GeLiP [P3m1]; M06-2X; calculated smallest direct gap 4.745 eV
Al2WO6 [P-31m], -2.4% biaxial strain in the (0001) plane; DD-r2SCANH; calculated smallest direct gap 5.103 eV